| Compound | Symmetry | Case | Method | Remark | Result |
|---|---|---|---|---|---|
| SrLa2 | P-3m1 | (10-11) surface, 9.3 Å film | vdW-DF-C09 | - | electronic density of states near the Fermi level (within about 0.2 eV) 1.560 states/eV per atom |
| MgHg2ZnS4 | R3m | (11-20) surface, 4.0 Å film | PBEsol | - | calculated E_g (direct) 2.296 eV |
| Cd2TaNbO7 | Cm | - | WC | - | volume 15.4 Å³ per atom |
| Au3TaSe4 | P-43m | V substituting for Ta, 1 in 4 | N12-SX | - | calculated widest DOS gap near the Fermi level E_F 1.151 eV; calculated energy separation between the highest filled and lowest empty states 1.151 eV |
| Al3Zr2 | - | (110)-cut slab, about 9 Å thick ({210} on the underlying cubic axes), with Ga for the outermost Al | HSE06 | - | vacuum work function 3.65 eV |
| IrPbNaH6 | F-43m | Mn(Ir), 1 in 4 | AM05 | - | M_tot per cell 2 Bohr magnetons; maximum atom-resolved spin moment 1.931 Bohr magnetons |
| TaHf2S4Se2 | P3m1 | Ta(Hf)^0 (next to 6 S), 36-atom cell, from the pure elements | HSE06 | doubtful: it includes the strain energy of another functional's geometry | formation energy 2.25 eV |
| WTa2(001) surface | Cmcm | 9.2 Å film | EAM (force field) | - | surface energy 2.15 J/m2 |